Formula; System; Theory; Remark; Ir-Ir bond length (min) [angstrom]; Longest Ir-Ir bond distance [angstrom]; Interatomic distance of the Ir-C bond (substrate to adsorbate) [angstrom]
Ir(111), with a quarter layer of O in fcc hollows (2×2); "surface Ir atom (bonded to 9 Ir, and to C of the adsorbate; 1.1 Å below the adsorbate-free surface's top heavy atom) beside intact adsorbed RuCp2, coverage 0.98 per nm²"; r2SCAN+rVV10; partly dissociated, with a bond stretched by over 18%; 2.72; 2.78; 2.10